First-principles data

ωB97M-V/SMD//B3LYP-D4 with 12 explicit outer waters gives aqueous [Ge(H3SiO4)2(OH)3(H2O)]⁻ (octahedral, singlet, ligand bound by 2 O, protonated at O ×6; ligand, in any protonation state: silicate) a total IAO charge of the explicit outer hydration shell of 0.00 e.
ωB97M-V/SMD//B3LYP-D4 with 12 explicit outer waters predicts that [SbBr(OH)₂(H₂O)] in aqueous solution (seesaw, singlet) has a total IAO charge of the explicit outer hydration shell of 0.08 e.
ωB97M-V/SMD//B3LYP-D4 with 12 explicit outer waters predicts that the [Sc(C₆H₅O₂)(H₂O)₆]²⁺ complex in water (pentagonal bipyramidal, singlet, ligand bound by 1 phenolic O, protonated at phenolic O; ligand, in any protonation state: catecholate) has a total IAO charge of the explicit outer hydration shell of 0.63 e.
ωB97M-V/SMD//B3LYP-D4 with 12 explicit outer waters predicts that aqueous [Hf(C5H7O2)2(H2O)4]²⁺ (square antiprismatic, singlet, ligand bound by 4 carbonyl O; ligand, in any protonation state: acetylacetonate) has a total IAO charge of the explicit outer hydration shell of 0.54 e.
ωB97M-V/SMD//B3LYP-D4 with 12 explicit outer waters gives [Hf(H₃SiO₄)₂(OH)₄]2− in water (octahedral, singlet, ligand bound by 2 O, protonated at O ×6; ligand, in any protonation state: silicate) a total IAO charge of the explicit outer hydration shell of -0.46 e.